First-principles data

With GGA-PBEsol, we obtain for TiNi5 [Cmmm] an electronic DOS in a window of about ±0.2 eV centered on the Fermi energy of 1.050 states/eV per atom, a shear modulus (VRH average) of 94.67 GPa, a VRH Young's modulus of 248.4 GPa, a Poisson's ratio (Voigt–Reuss–Hill average) of 0.312, a longitudinal wave velocity of the polycrystalline aggregate of 6.341 km s⁻¹ and a transverse sound velocity vt of the polycrystalline aggregate of 3.315 km s⁻¹.
With HSE06+D3(BJ), we obtain for 2H-niobium diselenide (remark: doubtful: a label or description may not fit the structure that was computed) an electronic DOS in a window of about ±0.2 eV centered on the Fermi energy of 0.736 states/eV per atom, a shear modulus (VRH average) of 30.65 GPa, a VRH Young's modulus of 78.60 GPa and a relative energy (octahedral 1T polymorph taken as zero) of -27.65 meV per atom.
With HSE, we obtain for B20 chromium monogermanide [P213] (remark: doubtful: the cell isn't fully relaxed) an electronic DOS in a window of about ±0.2 eV centered on the Fermi energy of 0.236 states/eV per atom, a spin polarization near EF of -56.83 % and a largest local spin magnetic moment μ_spin of 3.136 μB.
Calculations on SrPbZnSb2 [Cmc21] with TPSS yield an electronic DOS in a window of about ±0.2 eV centered on the Fermi energy of 0.067 states/eV per atom.